Calculated properties

the reaction Rh(acac)(CO)₂* → Rh(acac)(CO)* + CO* on Rh(100) (acac: acetylacetonate) was studied in rev-vdW-DF2, where its Rh-C distance in the transition state (breaking bond) equals 2.75 Å, its magnitude of the transition state's imaginary frequency (rigid slab) equals 76 cm-1, its net Bader charge on the adsorbate in the transition state equals -0.80 e and its zero-point correction to the forward barrier equals -0.01 eV.